Zr<sub>2</sub>Mg (I4/mmm) / r2SCAN / elastic stiffness constant C<sub>11</sub>: 127 GPa / elastic stiffness constant C<sub>12</sub>: 18.0 GPa / elastic stiffness constant C<sub>13</sub>: 41.5 GPa / elastic stiffness constant C<sub>33</sub>: 102 GPa / elastic stiffness constant C<sub>44</sub>: 45.3 GPa / elastic stiffness constant C<sub>66</sub>: 8.9 GPa
YCa<sub>6</sub>S<sub>8</sub> (Fm-3m) / r2SCAN / elastic stiffness constant C<sub>11</sub>: 110 GPa / elastic stiffness constant C<sub>12</sub>: 23.8 GPa / elastic stiffness constant C<sub>44</sub>: 20.8 GPa
ThB<sub>4</sub>O<sub>8</sub> (C2/c) / r2SCAN / elastic stiffness constant C<sub>11</sub>: 349 GPa / elastic stiffness constant C<sub>12</sub>: 75.6 GPa / elastic stiffness constant C<sub>13</sub>: 136 GPa / elastic stiffness constant C<sub>22</sub>: 353 GPa / elastic stiffness constant C<sub>23</sub>: 69.8 GPa / elastic stiffness constant C<sub>33</sub>: 268 GPa
InTa<sub>6</sub>Sb (Pm-3) / r2SCAN / elastic stiffness constant C<sub>11</sub>: 309 GPa / elastic stiffness constant C<sub>12</sub>: 130 GPa / elastic stiffness constant C<sub>44</sub>: 24.5 GPa
V<sub>2</sub>Ba<sub>2</sub>O<sub>7</sub> (P-1) / r2SCAN / elastic stiffness constant C<sub>44</sub>: 15.2 GPa / elastic stiffness constant C<sub>55</sub>: 26.7 GPa / elastic stiffness constant C<sub>66</sub>: 23.2 GPa / elastic stiffness constant C<sub>14</sub>: 7.0 GPa / elastic stiffness constant C<sub>15</sub>: -11.8 GPa / elastic stiffness constant C<sub>16</sub>: -3.6 GPa
K2Cu2ThS4 (C2/m) / r2SCAN / elastic stiffness constant C<sub>44</sub>: 9.4 GPa / elastic stiffness constant C<sub>55</sub>: 15.7 GPa / elastic stiffness constant C<sub>66</sub>: 23.6 GPa / elastic stiffness constant C<sub>15</sub>: 2.8 GPa / elastic stiffness constant C<sub>25</sub>: -0.7 GPa / elastic stiffness constant C<sub>35</sub>: 3.7 GPa
Ba3SrSi2O8 (P-3m1) / r2SCAN / elastic stiffness constant C<sub>11</sub>: 138 GPa / elastic stiffness constant C<sub>12</sub>: 51.8 GPa / elastic stiffness constant C<sub>13</sub>: 52.1 GPa / elastic stiffness constant C<sub>33</sub>: 147 GPa / elastic stiffness constant C<sub>44</sub>: 45.7 GPa / elastic stiffness constant C<sub>14</sub>: -18.1 GPa
CuNi3S8 (R-3) / r2SCAN / elastic stiffness constant C<sub>11</sub>: 175 GPa / elastic stiffness constant C<sub>12</sub>: 51.3 GPa / elastic stiffness constant C<sub>13</sub>: 49.5 GPa / elastic stiffness constant C<sub>33</sub>: 179 GPa / elastic stiffness constant C<sub>44</sub>: 61.8 GPa / elastic stiffness constant C<sub>14</sub>: -0.5 GPa
Sr2Ag(BO3)2 (C2/m) / r2SCAN / elastic stiffness constant C<sub>44</sub>: 34.6 GPa / elastic stiffness constant C<sub>55</sub>: 32.3 GPa / elastic stiffness constant C<sub>66</sub>: 9.3 GPa / elastic stiffness constant C<sub>15</sub>: -1.4 GPa / elastic stiffness constant C<sub>25</sub>: 1.2 GPa / elastic stiffness constant C<sub>35</sub>: 3.1 GPa
TaVFe2Sb2 (Pm) / r2SCAN / elastic stiffness constant C<sub>44</sub>: 56.7 GPa / elastic stiffness constant C<sub>55</sub>: 59.2 GPa / elastic stiffness constant C<sub>66</sub>: 109 GPa / elastic stiffness constant C<sub>15</sub>: 0.4 GPa / elastic stiffness constant C<sub>25</sub>: -1.3 GPa / elastic stiffness constant C<sub>35</sub>: -1.0 GPa
Al<sub>2</sub>PtRhFe<sub>2</sub>Ti<sub>2</sub> (P-4m2) / r2SCAN / elastic stiffness constant C<sub>11</sub>: 306 GPa / elastic stiffness constant C<sub>12</sub>: 78.0 GPa / elastic stiffness constant C<sub>13</sub>: 144 GPa / elastic stiffness constant C<sub>33</sub>: 237 GPa / elastic stiffness constant C<sub>44</sub>: 115 GPa / elastic stiffness constant C<sub>66</sub>: 57.5 GPa
Cr<sub>2</sub>C<sub>3</sub>N<sub>6</sub> (R-3c) / r2SCAN / elastic stiffness constant C<sub>11</sub>: 133 GPa / elastic stiffness constant C<sub>12</sub>: 49.1 GPa / elastic stiffness constant C<sub>13</sub>: 75.0 GPa / elastic stiffness constant C<sub>33</sub>: 455 GPa / elastic stiffness constant C<sub>44</sub>: 30.5 GPa / elastic stiffness constant C<sub>14</sub>: 0.1 GPa
Mo<sub>4</sub>Nd<sub>2</sub>TlLiO<sub>16</sub> (C2/c) / r2SCAN / elastic stiffness constant C<sub>44</sub>: 16.4 GPa / elastic stiffness constant C<sub>55</sub>: 20.2 GPa / elastic stiffness constant C<sub>66</sub>: 31.5 GPa / elastic stiffness constant C<sub>15</sub>: 7.9 GPa / elastic stiffness constant C<sub>25</sub>: 4.8 GPa / elastic stiffness constant C<sub>35</sub>: 17.3 GPa
VSbO<sub>4</sub> (P2<sub>1</sub>/c) / r2SCAN / elastic stiffness constant C<sub>46</sub>: -53.1 GPa
Sn<sub>2</sub>BaF<sub>6</sub> (C2/c) / r2SCAN / elastic stiffness constant C<sub>44</sub>: 10.1 GPa / elastic stiffness constant C<sub>55</sub>: 9.5 GPa / elastic stiffness constant C<sub>66</sub>: 15.3 GPa / elastic stiffness constant C<sub>15</sub>: 2.6 GPa / elastic stiffness constant C<sub>25</sub>: -4.7 GPa / elastic stiffness constant C<sub>35</sub>: 6.6 GPa
C<sub>13</sub>H<sub>11</sub>ClCuN<sub>3</sub> (Cmc2<sub>1</sub>) / r²SCAN+rVV10 / elastic stiffness constant C<sub>44</sub>: 7.3 GPa / elastic stiffness constant C<sub>55</sub>: 3.5 GPa / elastic stiffness constant C<sub>66</sub>: 3.8 GPa